DFT results

formula  system  functional  remark  bond length O-Hf [Å]  bond length O-W (to the adsorbate) [Å]
amorphous HfO$_{2}$ with 6.7 OH groups/nm²  surface O atom (bonded to Hf, and to W of the adsorbate; 1.1 Å below the adsorbate-free surface's top heavy atom) beside intact adsorbed WCl6, adsorbed at a surface density of 0.84 × 10¹⁴ per cm²  r2SCAN+rVV10  one small patch, and a learned potential made the glass; at best metastable, as a reacted form is lower; a bond of the surface opens  2.13  1.78